compound  space group  system  theory  remark  result
BiSbSeTe2  -  neutral Te-site vacancy (next to 1 Bi and 2 Sb) in a sheet, 20-atom host supercell  DFT (PBEsol)  doubtful  E_vac − E_CBM 4.31 eV
SnSi4C3Ge2  P3m1  neutral Ge-site vacancy (3-fold site), 30-atom supercell, elemental reference states  AM05  doubtful: it includes the strain energy of another functional's geometry  formation enthalpy -0.65 eV
PdAu  R-3m  neutral interstitial C atom, +0.75% equibiaxial strain in (0001) ∥ cubic {111}, supercell size: 32 atoms  DFT (PBEsol)  -  maximum change in position of a host atom 0.075 angstrom
ordered Zr0.5Ti1.5Te2P  -  neutral Ti-site vacancy (site 2 of 3) in a sheet, 20-atom supercell, elemental reference states  DFT (PBEsol)  -  formation enthalpy 3.74 eV
CuAu-ordered Ga2SbAs  P-4m2  -  DFT (PBE)  -  length of lattice vector a 4.230 angstrom; lattice parameter c 5.993 angstrom
1T-HfSe2  P-3m1  sheet, 4 layers  PBE+D3(BJ)  -  valence band maximum below the vacuum level 5.44 eV
ordered Ga0.5Al1.5O3  R-3  substitutional Cd impurity at the Ga site, sublattice concentration 1/4  DFT (PBE)  -  cell spin magnetic moment 0.999 μ_B; largest on-site spin moment 0.099 μ_B
ordered In0.5Ga0.5Se  R3m  2D form, 3 ML  DFT-LDA  -  energy of cleavage 0.18 J m⁻²
ordered Zr0.5Ti0.5Ge0.5Si1.5  C2  -  PET-MAD-S 1.6 (machine-learned potential)  -  average volume per atom 15.8 Å³/atom
Ge2SiN4  Pm  -  r2SCAN meta-GGA  -  computed widest band gap in the vicinity of the Fermi level 3.499 eV; computed energy gap between occupied and unoccupied states 3.499 eV
GeSc2SeTe3  Imm2  (010) face, film 8.7 angstroms in thickness  DFT (PBEsol)  -  average nearest-neighbor distance ⟨d_NN⟩ 2.695 angstrom; slab thickness d between the centres of the outermost atoms 6.264 angstrom; minimum interatomic distance 2.550 angstrom
aluminum arsenide  C2/m  -  GFN1-xTB (tight binding)  -  highest phonon frequency at q = 0 for the cell used in the calculation 438.8 1/cm
AlBN2  -  substitutional Zn impurity at the B site in a sheet, sublattice concentration 1/8  DFT-LDA  -  work function 5.67 eV
ordered Cs0.5K0.5  P4/mmm  (110) face, film 12.2 angstroms in thickness  PBEsol+D3(BJ)  -  surface energy 0.14 J m⁻²
CuInSe2  P3m1  under +1% of biaxial strain in the (0001) plane (on the ordered crystal's own axes)  DFT (PBEsol)  -  length of lattice vector a 4.108 angstrom; lattice parameter c 6.681 angstrom
CoCuAl2  -  (110) film, about 10 Å thick  DFT (PBE)  doubtful  spin polarization near the Fermi level -16.10 %
GeSi5C5Sn  P3m1  -  DFT (PBE)  -  length of lattice vector a 3.254 angstrom; lattice parameter c 16.81 angstrom
GeSi2N4  R3m  substitutional In impurity at the Si site (6-fold site), sublattice concentration 1/8  r2SCAN meta-GGA  -  computed widest band gap in the vicinity of the Fermi level 1.784 eV; computed energy gap between occupied and unoccupied states 0.000 eV
indium disilicate  C2/m  neutral Si-site vacancy, 33-atom host supercell  DFT (PBE)  -  average outward movement of the atoms coordinating the defect site 0.088 angstrom; maximum change in position of a host atom 0.463 angstrom
MgCoO2  R-3m  -  rSCAN  -  density of states within about 0.4 eV of the Fermi energy 0.063 states/eV per atom; spin polarization near the Fermi level -100 %; largest on-site spin moment 2.653 μ_B
Hf3Fe3PbGe2  P-62m  -  SevenNet-0 (machine-learned potential)  -  polycrystalline shear modulus in the Voigt-Reuss-Hill approximation 39.00 GPa; VRH Young's modulus 103.9 GPa; elastic stiffness coefficient c11 152.7 GPa; elastic stiffness coefficient c12 74.19 GPa; elastic stiffness coefficient c13 85.64 GPa; elastic stiffness coefficient c33 129.6 GPa
BaMg2Bi2  P-3m1  substitutional In impurity at the Mg site, doped with 25% indium and biaxially strained by +1.5% in the (0001) plane  DFT (PBE)  -  length of lattice vector a 4.993 angstrom; lattice parameter c 8.229 angstrom; mean distance between the dopant and its 4 nearest neighbours 3.010 angstrom; relative variation of the volume per atom -0.392 %
ThNi2B2C  Fmmm  -  r2SCAN meta-GGA  -  length of lattice vector a 5.209 angstrom; b-axis lattice constant 5.218 angstrom; lattice parameter c 10.11 angstrom; calculated density 9.256 g/cm^3; average nearest-neighbor distance ⟨d_NN⟩ 1.891 angstrom; average distance d_avg from Th to the 4 nearest atoms 2.607 angstrom
Ta2NbC3  P-3m1  neutral C-site vacancy (next to 6 Ta), 24-atom host supercell  DFT (PBE)  -  density of states within about 0.4 eV of the Fermi energy 0.356 states/eV per atom
L12 TaCo3  Pm-3m  (111) face, film 6.2 angstroms in thickness  DFT (PBEsol)  -  density of states within about 0.2 eV of the Fermi energy 1.688 states/eV per atom
GaAl2Sb3  P3m1  neutral Sb-site vacancy (next to 4 Al), 24-atom supercell, elemental reference states  SCAN  doubtful: it includes the strain energy of another functional's geometry  formation enthalpy 3.89 eV
insoluble anhydrite (calcium sulphate)  -  (001) face, film 10.5 angstroms in thickness  r2SCAN meta-GGA  -  E_vac − E_CBM 1.13 eV
Mg2TiSnO6  R3  -  rigid-ion Morse (force field)  -  average volume per atom 11.0 Å³/atom
alpha-RbC2N3  -  (010) face, film 9.8 angstroms in thickness  PW91  -  E_vac − E_CBM 1.76 eV
GeSi3C3Sn  P3m1  -  PET-OMat-S (machine-learned potential)  -  average volume per atom 14.2 Å³/atom
MnZnTe2  P-3m1  (10-10) face, film 3.6 angstroms in thickness  DFT (PBE)  -  work function 4.62 eV
TiTa3C3  R3m  Zr substituting for Ta (site 1 of 3), 1 in 12  r2SCAN meta-GGA  -  substitution energy E_sub -0.35 eV